Computed values

## O vacancy near the Al2O3/Ga-terminated GaAs(001) interface, 1.3 Å into the amorphous Al2O3 from interface 2, the lower cation-terminated (001) face of GaAs against Al2O3, at a site bonded to 2 Al + 1 Ga
HISS results
remark: one site in one model; shallow levels aren't counted; a lower structure may be missing
stable charge state at the VBM of GaAs: 2 e
stable charge state for the Fermi level at the GaAs conduction band minimum: 0.00 e